conversion of CH3C(O)OOH and SiH(GeH3)3 to CH3COOH and Si(OH)(GeH3)3 in an aqueous medium, solutes in molecular (undissociated) form, 1 M in pure water, implicit solvation only by DLPNO-CCSD(T)/CBS//B3LYP-D4 plus ωB97M-V/SMD solvation (remark: checked against only a few measurements) → Gibbs free energy of reaction at 25 °C -408.5 kJ mol⁻¹
Ni at the Ru(0001)/TiN(111) coincidence interface with Ti-terminated TiN, substituting on the most open Ru site, one solute atom per 1.01 nm², matched at 16:13 surface cells, rotated by 13.9°, TiN strained by 0.3% and 0.3% by r²SCAN (remark: not checked against measurements; an idealized interface, with no sites tried inside the TiN) → ΔE_seg (bulk Ru substitutional reference, negative = exothermic segregation) -0.30 eV
amorphous SiO2 with 4.1 OH per nm², tetrakis(dimethylamido)molybdenum adsorbed on a full inhibitor layer of acetic acid (bound by AcOH + OH* → C2H3O2* + H2O; 3.4 per nm²), 1.45 nm² cell, gas at 10 Pa by transition-state theory on HSE06-D3(BJ)//r²SCAN+rVV10 (remark: not checked against measurements; one patch of a glass that a learned potential made; the slab has a lower form; with estimated vibrations) → common logarithm of the fraction of sites occupied by the intact molecule at equilibrium at 250 °C, disregarding reactions -14.0
pristine RuAl (110) facet, surface Al atom (bonded to 6 Ru and 3 Al, and to Ru of the adsorbate; 0.1 Å above the adsorbate-free surface's top heavy atom) beside intact adsorbed Ru(EtCp)2, coverage 1.00 × 10¹⁴ cm⁻² by PBEsol ΔSCF on r²SCAN+rVV10 geometries (remark: its lab check passed, but had no case like this; partly dissociated, with a bond stretched by over 18%; its calibration, in a metal, may not carry over; at best metastable, as a reacted form is lower) → Al 2p3/2 binding energy (referenced to the Fermi level, calibrated to one measured line) 71.97 eV
O vacancy in the vicinity of the a-In3GaZn2O8/a-Al2O3 interface, 5.2 Å from interface 1 in a-Al2O3, coordinated by 4 Al by HSE (remark: one site in one model; a nearby site is lower; a lower state of another sort isn't counted; a lower structure may be missing; this method missed its lab check) → U_eff = E(q+1) + E(q−1) − 2E(q) at q = +1 -0.73 eV
gaseous MnBr(CO)3⁻, doublet, anion of: bromotricarbonylmanganese by ωB97X-D3(BJ) → Hirshfeld partial charge on manganese -0.05 e, Hirshfeld partial charge on bromine -0.39 e, sum of the C and O Hirshfeld charges in each carbonyl ligand -0.19 e, Mn Hirshfeld spin population 0.89, Br Hirshfeld spin population 0.06, lowest Hirshfeld spin population among the carbonyl ligands -0.02
melt-quenched amorphous InGaZnO4 (quench rate 3 K/ps), O atom (bonded to 1 In, 1 Ga and 2 Zn at 1.86 to 2.22 Å), undefected host, quenched structure no. 5 by HSE06 on r²SCAN geometries (remark: such values missed their lab check; a learned potential made the glass) → C_Q (e²qQ/h) of ¹⁷O 2.04 MHz
amorphous Al2SiO5, one He atom, at one cell's lowest site, centred 2.96 Å from the nearest atom of the undisturbed glass, closest contact He to O 2.97 Å by PBE0-D3(BJ) on r²SCAN+rVV10 geometries (remark: not checked against measurements; a learned potential made the glass) → binding energy of the dissolved species in the host (free gas as zero, negative if bound) -0.05 eV
Gd- and F-doped o-Hf0.5Zr0.5O2 (Pca2₁), Gd on 6.25% of cation sites and F on 3.12% of anion sites, zero external stress, random alloy modelled by one Hf15Zr15Gd2O62F2 SQS by r²SCAN+rVV10 → ρ 8.227 g/cm3, effective polar phonon frequency 303 1/cm
gas-phase dissociation Ir(Me-amd)(CO)⁻ (rearranged) → Ir(Me-amd)⁻ (rearranged) + CO, Me-amd: N,N'-dimethylacetamidinato by ωB97M-V//ωB97X-D3(BJ) (remark: not checked against measurements; far from the other functionals; includes a large, rough spin-orbit shift) → E_diss at 0 K 3.49 eV
non-crystalline In–Ga–Zn oxide with [In]:[Ga]:[Zn] = 4:1:1, Ga atom (bonded to 4 O; to 5 O without the defect; 2.38 Å from the defect) at an O vacancy holding two H (charge +2; as one H on metal and a hydroxyl; the missing O was bonded to 3 In and 1 Ga; nearest metals In at 2.2 Å, In at 2.2 Å, In at 2.3 Å, Ga at 2.4 Å and In at 3.1 Å) by r²SCAN (remark: not checked against measurements; a learned potential made the glass; without the cell's charged background, about 0.2 eV higher per unit of positive charge; with the core hole its sign may differ) → initial-state Ga 1s core-level shift (CLS) from the mean Ga binding energy in the defect-free film 0.20 eV, initial-state Ga 1s core-level shift (CLS) from the same atom's binding energy in the pristine structure 0.29 eV
AlMe2(OiPr) adsorbed on amorphous Si3N4 with 4.3 NH2 and 4.3 NH per nm², coverage 0.86 × 10¹⁴ cm⁻², molecular state by RPBE-D3//r²SCAN+rVV10 (remark: not checked against measurements; one small patch, and a learned potential made the glass; counts from the monomer, though the vapour can be largely dimers; the surface is metastable, as it has a lower form) → E_slab+ads − E_slab − E_ads,free -1.81 eV
2H-WS2, P in an interstitial position by r²SCAN+rVV10 → phosphorus Bader net charge at a total defect charge of -1 0.30 e
wurtzite polymorph of AlN, biaxially strained (+2%) (0001) film, monodomain state by DFT-LDA (remark: not checked against measurements) → effective thin-film piezoelectric coefficient d33,f (substrate-clamped, along the surface normal) 6.71 pm/V
SnF4(001) slab, reaction Sn(HCOO)* + 3 F* → Sn vacancy + SnF3(HCOO)(g) at a top Sn atom (originally bonded to 6 F), 1.65 nm² slab cell by HSE06-D3(BJ)//r²SCAN+rVV10 (remark: not checked against measurements) → energy to desorb the etch product 3.76 eV
amorphous HfO2 on an amorphous InGaZnO4 substrate, In atom (bonded to 5 O at 2.09 to 2.21 Å; 2.5 Å from the defect's centre; 3.7 Å into the amorphous InGaZnO4 from the interface) at interstitial H (charge +1; 5.8 Å into the amorphous InGaZnO4 from the interface) in a stack by HSE06 ΔSCF (remark: atoms' shifts narrowly missed their lab check; one small model of the interface; includes a wider rearrangement of the stack) → In 3d core-level shift (CLS) referenced to the same atom in the defect-free cell 0.38 eV
Cl-terminated Si0.5Ge0.5(100)-(2×1) (one Cl per dimer atom), one impact of a neutral 50 eV Ar atom, incident along the normal, aimed at a point 0.1 Å from the middle of the widest gap between the top atoms, on a line that passes 1.85 Å from Ge 1.2 Å below the top and 0.23 Å from Ge 2.5 Å below the top, slab at 0 K, depths below the host's highest atom, negative above it by r²SCAN molecular dynamics (remark: one trajectory, not a mean) → ΔE_pot(t = 243.6 fs) 13.40 eV
wz-AlN with a cation-site Y concentration of 8.33%, (0001) film, biaxial strain ε = +2%, one quasi-random cation arrangement in an Al44Y4N48 cell by DFT-LDA (remark: not checked against measurements) → lattice constant a 3.212 Å, c-axis lattice constant 4.905 Å
Cu2O(100) surface bearing 5.6 bridging OH groups per nm², representing the native oxide of copper, reaction O-H* + Ru(EtCp)(dmpd) → O-Ru(EtCp)* + Hdmpd (Ru(EtCp)(dmpd) = (2,4-dimethylpentadienyl)(ethylcyclopentadienyl)ruthenium), in-plane cell area 1.43 nm² by rev-vdW-DF2//r²SCAN+rVV10 (remark: r2SCAN+rVV10 missed its lab check on barriers; the saddle may be that of another motion) → TS energy relative to separated reactants 0.34 eV
the gas-phase ion-pair formation e⁻ + RhHCl2 → RhCl2⁺ + H⁻ + e⁻ by B2GP-PLYP-D3(BJ)//ωB97X-D3(BJ) (remark: not checked against measurements; a ground state's spin is unsure) → thermochemical threshold E_th(0 K) 11.72 eV
NiSi (No. 62), free-standing 0.84 nm thick (001) film, 12 atomic layers thick, Si surface and Ni subsurface layers on each side, 0.59 Å apart before relaxation by RPBE on rescaled r²SCAN geometries (remark: not checked against measurements) → E − E_bulk per atom at 0 K 0.308 eV per atom, energy relative to bulk, normalised to the nominal surface area (T = 0 K) 1.68 J/m^2
amorphous In-Zn oxide (In:Zn = 1:1), O atom (bonded to 2 In and 2 Zn; 3.98 Å from the defect) at an O vacancy holding one H (charge +1; as H on metal; the missing O was bonded to 3 In and 1 Zn; nearest metals Zn at 1.9 Å, In at 2.2 Å, In at 2.6 Å, In at 2.7 Å and Zn at 2.7 Å) by LAK on r²SCAN geometries (remark: such values missed their lab check; a learned potential made the glass) → C_Q (e²qQ/h) of ¹⁷O 2.72 MHz
reaction SiH3SiH2SiH2* → SiH3SiH2* + SiH2* on Si/Ti-terminated C54-TiSi2(131) (axes a < b < c) by harmonic transition-state theory on RPBE//rev-vdW-DF2 (remark: an adsorbate has partly split; the barrier may be too low, as DFT didn't follow the whole path) → log10 of the reverse rate constant in s⁻¹ at 300 °C, per site at unit coverages 1.1
W substituting for Al at the Σ3 (112)[1-10] symmetric tilt grain boundary in IrAl with the CsCl structure, substituted for the most compressed Al atom, one solute atom per 0.88 nm² of grain boundary by r²SCAN (remark: not checked against measurements) → E_seg relative to a substitutional site in bulk IrAl (negative if bound) -0.78 eV
gaseous tetrakis(ethylmethylamido)titanium (Ti(NEtMe)4), C atom (bonded to 2 H, N and C; one of 4 alike), in the isolated-molecule limit by r²SCAN+rVV10 → min. C-H bond distance 1.09 Å, C-H bond length (max) 1.10 Å, r(C-N) 1.45 Å, d_C-C 1.53 Å
dissociative ionization of gaseous IrBr by electron impact to form Ir⁺ + Br + 2 e⁻ by B2GP-PLYP-D3(BJ)//ωB97X-D3(BJ) (remark: not checked against measurements; includes a large, rough spin-orbit shift; a ground state's spin is unsure) → thermochemical threshold E_th(0 K) 11.83 eV
Ti(OMe)4 adsorbed on Si(100)-(2×1), with one OH and one H on each dimer, and every OH on the same side of the row, coverage 0.85 per nm², reacted: TiC4H13O5 (with OH from the surface, on Si) by r²SCAN+rVV10 (remark: not checked against measurements; counts from the monomer, though the vapour can be largely dimers; other products may be lower) → reactive chemisorption energy, gas-phase reference (negative = exothermic) -1.12 eV
Ir (No. 225), free-standing 2.31 nm thick (100) film, 12 ML, T = 300 K, I ∥ [001] by RPBE on rescaled r²SCAN geometries (remark: not checked against measurements) → Sharvin conductance per unit width with E_F shifted by -0.2 eV 48.5 G₀/nm, Sharvin conductance per unit width with E_F shifted by -0.1 eV 47.8 G₀/nm, Sharvin conductance per unit width with E_F shifted by +0.1 eV 51.1 G₀/nm, Sharvin conductance per unit width with E_F shifted by +0.2 eV 51.7 G₀/nm
hexagonal GaN, Sc–vacancy defect pair (Sc(Ga)–V(N)), net spin moment: 0 μB for charge +1, 1 μB for charge 0 by r²SCAN (remark: such values missed their lab check) → relaxation energy in charge state +1, from the equilibrium geometry of charge state 0 0.61 eV, HR factor, q = +1, starting at the q = 0 geometry 19, ħΩ (charge +1, +1/0 configuration coordinate) 27 meV, relaxation energy in charge state 0, from the equilibrium geometry of charge state +1 0.59 eV, HR factor, q = 0, starting at the q = +1 geometry 18, ħΩ (charge 0, +1/0 configuration coordinate) 28 meV
gas-phase dissociation TiCpBr3 → TiBr3 + Cp by PBE0-D3(BJ)//ωB97X-D3(BJ) (remark: not checked against measurements) → bond dissociation energy at 0 K 3.14 eV
+2 charge state of the peroxide created when holes self-trap in amorphous 1:1:4 In-Ga-Zn oxide, on atoms within a few Å of an O site at the top of the valence band, originally bonded to Zn at 1.93 Å, Zn at 1.98 Å, Zn at 2.00 Å, Zn at 2.04 Å, Fermi level at the conduction band minimum, against the perfect film by r²SCAN (remark: a learned potential made the glass; not checked against measurements, and a related check on crystals missed; one site in one model; the holes would rather be in the valence band) → formation energy of the defect in the +2 charge state 3.07 eV
N-decorated Σ11 (113)[1-10] STGB of FCC Rh, interstitial, 2.78 solute atoms/nm² by r²SCAN → nearest-neighbor N-Rh distance (shortest) 1.91 Å, QTAIM (Bader) atomic charge of the N solute -0.87 e, expansion normal to the boundary relative to the clean boundary 0.15 Å